Calculated properties

[La(HPO4)(H2O)8]+ in water, capped square antiprismatic, singlet, ligand bound by 1 phosphoryl O, protonated at phosphoryl O; ligand, in any protonation state: phosphate
functional: B3LYP-D4/C-PCM with no outer waters
bond length from La to the ligand's phosphoryl O: 2.531 Å
shortest La–OH2 bond length: 2.649 Å
longest La–OH2 bond length: 2.724 Å